Simulation summary

We ran HSE06 on WPd₃ (space group Pmmn) and found that its calculated band-gap energy is 0.00 eV.
We ran HSE06 on a (0 1 0)-oriented surface of Ge₅Si (space group P2₁/m) (hydrogen-terminated film, 4.0 Å thick) and found that its calculated band-gap energy is 2.70 eV.
We ran HSE06 on a (11-20) film of Fe6Co (about 10 Å thick ({321} on the underlying cubic axes)) and found that its calculated band-gap energy is 0.00 eV.
When a (1 0 0)-oriented surface of NbMoGe₄ (space group C2/m) (12.5-Å-thick slab) is calculated with PBEsol, the calculated band-gap energy is 0.00 eV.
When a (1 0 0)-oriented surface of CoNi (space group Pnma) (8.5-Å-thick slab) is calculated with PBEsol, the calculated band-gap energy is 0.00 eV.
We ran WC on a (0 1 0)-oriented surface of In₄Bi (space group C2/m) (9.4-Å-thick slab) and found that its calculated band-gap energy is 0.00 eV.
We ran r2SCAN+rVV10 on Al₂In₄N₅As (space group Cm) and found that its calculated band-gap energy is 0.42 eV.
When a thin film exposing the (111) face of titanium trialuminide (thickness of about 11 Å, with substitution of the outermost Al by Ir) is calculated with r²SCAN, the calculated band-gap energy is 0.00 eV.
When RuCo₄Ga₃ (space group P4/mmm) is calculated with PBEsol+DMFT, the calculated band-gap energy is 0.00 eV.
We ran r2SCAN+rVV10 on a sheet of AgBSe2 (space group P-1) (2 layers) and found that its calculated band-gap energy is 1.62 eV.
When aluminum niobate (space group P2₁2₁2) is calculated with GW (G₀W₀@r2SCAN), the calculated band-gap energy is 3.99 eV.
When NaBeP (space group P4/nmm) is calculated with HSE06, the calculated band-gap energy is 2.22 eV.
When Ta₃Ti₂Tl₃ (space group Amm2) is calculated with PBEsol, the calculated band-gap energy is 0.00 eV.
When a freestanding sheet of LaFAt₂ (space group R3m) (1-layer slab) is calculated with HSE06+D3, the calculated band-gap energy is 3.16 eV.
When a (1 1 0)-oriented surface of FeRh₅Ga₄ (space group P4/mmm) (4.2-Å-thick slab) is calculated with HSE06, the calculated band-gap energy is 0.00 eV.
We ran HSEsol on the (110) surface of Sc3Zr (space group P4/mmm) (6.8 Å film) and found that its calculated band-gap energy is 0.00 eV.